compound  symmetry  system  theory  remark  principal ¹⁷O hyperfine value (smallest in size) [MHz]  principal ¹⁷O hyperfine value (middle in size) [MHz]  principal ¹⁷O hyperfine value (largest in size) [MHz]  core-polarization part of the isotropic ¹⁷O hyperfine coupling [MHz]
rutile GeO2  P42/mnm  N on O's site next to Si on Ge's site, charge 0, spin 1/2, about C2v symmetry, nucleus: O with 3 Ge at 1.87 to 1.90 Å, 2.88 Å from the atom with the most spin, mean of 2 alike  hybrid DFT (HSE06)  -  2.25  2.70  3.31  -0.43
HfO2  Pca21  La on Hf's site, charge +2, spin 3/2, about C1 symmetry, nucleus: O with 3 Hf at 2.14 to 2.27 Å and 1 O at 2.29 Å, with the most spin  hybrid DFT (HSE06)  a lower, rearranged state exists; the ground state is unsure; the defect's images may have set the spin's place; the electron may be partly the host's own  10.8  12.9  -82.0  27.5
cubic Y2O3  Ia-3  Fe on Y's site, charge +2, spin 3/2, on the Y site with 6 O at a mean 2.28 Å, about S6 symmetry, nucleus: O with 1 Fe at 1.94 Å and 3 Y at 2.39 to 2.42 Å, 1.94 Å from the atom with the most spin, mean of 6 alike  hybrid DFT (HSE06)  -  9.42  -11.2  -12.2  -2.33
monoclinic Ga2O3  -  pair made of a substitutional Ca impurity at the Ga site and a substitutional Fe impurity at the Ga site, charge -1, spin 5/2, on the Ga site with 6 O at a mean 2.00 Å and the Ga site with 6 O at a mean 2.00 Å, about C1 symmetry, nucleus: O with 2 Ga at 1.83 to 1.85 Å and 1 Fe at 1.99 Å, 1.99 Å from the atom with the most spin  hybrid DFT (HSE06)  -  -12.7  -14.7  -19.5  2.23